At the HSE06 level, C4MgSr (space group P4_2/nnm, #134) shows a theoretical E_g of 4.4 eV. At the r2SCAN+rVV10 level, Ba3SbTe (space group P3m1, #156) shows a volume of 50 Å³/atom. According to r2SCAN+rVV10, Al2O7Pr2Sr (space group I4/mmm, #139) has a volume of 12 Å³/atom. At the r2SCAN level, KAg(CN)2 (space group P-31c) shows an E_ST (hole) of 0.41 eV and a self-trapped hole level depth of 0.79 eV. According to r2SCAN, Al8C3N4 (space group R-3m, #166) has a modulus of rigidity (G) of 115 GPa and a Young's modulus E of 285 GPa. At the HSE06 level, AlIrO8Ta2 (space group P2, #3) shows a theoretical E_g of 2.9 eV. According to r2SCAN+rVV10, AsGeNb (space group P4/nmm, #129) has a calculated density of 7.88 g cm⁻³, a ΔE vs. competing phases of 3 meV per atom, an energy of cohesion of 5.17 eV/atom and a total DOS at the Fermi energy of 0.30 per eV per atom. At the HSE06+D3 level, BrF47N8O16P8 (space group Cm, #8) (treated as non-magnetic) shows a volume of 13 Å³/atom. At the HSE06, as a correction to r2SCAN+rVV10 level, the O12SW3 (100) surface (space group P2_1/c, #14) shows an IP_HSE06 of 10.55 eV and an electron affinity χ of the lowest-energy surface calculated with HSE06 of 8.07 eV. At the an optimally tuned hybrid (PBE-based) level, GeMg3Te (space group R-3m, #166) shows an optimally tuned short-range exact-exchange fraction of 24.4 % and a spread of the Wannier function used for tuning of 4.20 Å². At the r2SCAN+rVV10 level, Br2Cl2Na2Pd (space group Cmce, #64) shows a magnetic moment of 0.0 μ_B/atom. According to r2SCAN, the strontium pyrotantalate (211) surface (space group Fd-3m, #227) has a surface energy per unit area of 1.2 J/m2.